AM05 gives Sb substituting for Cu in Cu2ZnSiSe4 in Pmn21 (1 in 8) (remark: doubtful: it includes the strain energy of another functional's geometry) a substitution energy of 2.34 eV. r²SCAN+D3(BJ) predicts that the point defect Si$_{\mathrm{P}}$ (4-fold site) in Zn$_4$RbP$_3$ in R$\bar{3}$m (1 of 12 replaced) (remark: doubtful: the moment doesn't fit the electron count, so bands are partly filled on this k-mesh) has a net spin moment of the cell of 0.556 μB and a largest spin moment on one atom of 0.079 μB. optB88-vdW gives the point defect Y$_{\mathrm{Ba}}$ (14-fold site) in Al$_5$InSrBa$_4$ in P$\bar{6}$m2 (1 of 12 replaced) (remark: doubtful: it includes the strain energy of another functional's geometry) a substitution energy of 0.05 eV. DFT (r2SCAN) gives the point defect As$_{\mathrm{Ga}}$ in CsCl-type GaCo (1 of 16 replaced) a density of states within about 0.4 eV of the Fermi level of 0.457 states/eV per atom, a spin polarisation near the Fermi level of 16.67 %, a net spin moment of the cell of 8.735 μB and a largest spin moment on one atom of 0.796 μB.